{"formula": "CrCoPd2", "sg": "P4/mmm", "xc": "HISS", "remark": "doubtful: it relaxed to a cell whose proportions differ from the given one's by over 8%", "average volume per atom [Å³/atom]": 14.9}
{"formula": "BaRh2GeAs", "sg": "I4mm", "xc": "DFT (LDA)", "electronic DOS in a window of about ±0.2 eV centered on the Fermi energy [states/eV per atom]": 0.478}
{"formula": "Ta4CN", "sg": "P-3m1", "xc": "DFT (PBEsol)", "remark": "without LO-TO splitting", "highest optical phonon frequency at Γ [cm⁻¹]": 666}
{"formula": "NaAg3ZrSe4", "sg": "P-43m", "xc": "WC", "formation energy from the elements [eV/atom]": -0.66}
{"formula": "Mg3HfZr2Ir3Al3", "sg": "Imm2", "xc": "PBE0", "average volume per atom [Å³/atom]": 16.4}
{"formula": "wurtzite ZnSe", "sg": "P63mc", "case": "-0.5% uniaxial strain along [11-20]", "xc": "DFT (r2SCAN)", "static relative permittivity": 9.2, "experimental value": "unstrained ZnSe (F-43m): static permittivity 9.1 (unclamped)"}
{"formula": "Cu4SnGeS6", "sg": "Cm", "case": "+3% biaxial strain in the (100) plane", "xc": "DFT (LDA)", "theoretical bandgap energy [eV]": 0.00}
{"formula": "Ba2SeH2", "sg": "P-3m1", "case": "at 8 GPa", "xc": "DFT (PBEsol)", "average volume per atom [Å³/atom]": 22.2}
{"formula": "GaAl2P3", "sg": "P3m1", "case": "-2.4% biaxial strain in the (0001) plane", "xc": "GFN1-xTB (tight binding)", "ΔE vs. the undeformed cell [meV per atom]": 12.14, "mean in-plane stress σ∥ (positive = tensile) [GPa]": -3.971}
{"formula": "LiMoOsIn", "sg": "F-43m", "xc": "mBEEF", "average volume per atom [Å³/atom]": 14.8}
{"formula": "YLi2RbCl6", "sg": "R-3", "xc": "hybrid DFT (HSE06)", "lattice constant a [Å]": 6.595, "c-axis lattice parameter [Å]": 23.62, "crystal density [g/cm³]": 2.245, "mean nearest-neighbour distance [Å]": 2.625, "minimum first-shell coordination distance d_min of Cl [Å]": 2.536, "longest Cl–X distance (X = first-shell neighbor) [Å]": 2.693}
{"formula": "ZnHg3CdSe5", "sg": "Imm2", "xc": "DFT (PBEsol)", "average volume per atom [Å³/atom]": 27.3}
{"formula": "TaLaBa2O6", "sg": "R-3", "case": "+2.4% uniaxial strain along [1-100]", "xc": "MACE-MPA-0 (machine-learned potential)", "remark": "without LO-TO splitting", "highest optical phonon frequency at Γ [cm⁻¹]": 731}
{"formula": "PbSi6C7", "sg": "I-4m2", "xc": "DFT (PBEsol)", "remark": "doubtful", "static relative permittivity": 12.0}
{"formula": "Al3InN2As2", "sg": "P3m1", "case": "+2.4% shear strain between [1-100] and [11-20]", "xc": "hybrid DFT (HSE06)", "electronic DOS in a window of about ±0.2 eV centered on the Fermi energy [states/eV per atom]": 0.034, "ΔE vs. the undeformed cell [meV per atom]": 1.194, "shearing stress (τ) [GPa]": 0.930}
{"formula": "CuAu-ordered CuInTe2", "sg": "P-4m2", "xc": "DFT (PBEsol)", "formation energy from the elements [eV/atom]": -0.22, "experimental value": "CuInTe2 (I-42d): formation enthalpy -107.1 kJ/mol"}
{"formula": "ZnTi4C2Sb", "sg": "P-6m2", "case": "on the lattice of Ti4AuC2Sb", "xc": "DFT (PBEsol)", "electronic DOS in a window of about ±0.2 eV centered on the Fermi energy [states/eV per atom]": 0.525}
{"formula": "IrPS", "sg": "P2_13", "case": "+3.6% uniaxial strain along [001], other dimensions held", "xc": "GW (G₀W₀@HSE06)", "theoretical bandgap energy [eV]": 2.54}
{"formula": "Tl2KRbBrCl3", "sg": "Pm", "xc": "PET-MAD-S 1.6 (machine-learned potential)", "incompressibility [GPa]": 18}
{"formula": "SiGe3S4Se4", "sg": "Imm2", "xc": "r²SCAN+D3(BJ)", "formation energy from the elements [eV/atom]": -0.44}
{"formula": "LaNiAs", "sg": "I41md", "xc": "SevenNet-0 (machine-learned potential)", "average volume per atom [Å³/atom]": 20.9}
{"formula": "Au6PdCd", "sg": "I4/mmm", "case": "at 4 GPa", "xc": "rVV10", "theoretical bandgap energy [eV]": 0.00}
{"formula": "MoW2Ta2", "sg": "I4mm", "case": "+3% uniaxial strain along [100], other dimensions held", "xc": "EAM (force field)", "remark": "without LO-TO splitting", "highest optical phonon frequency at Γ [cm⁻¹]": 194}
{"formula": "CsRbCu2BrCl3", "sg": "Cm", "xc": "DFT (r2SCAN)", "lowest Γ-point phonon frequency excluding acoustic modes (imaginary reported as negative) [cm⁻¹]": 32.59}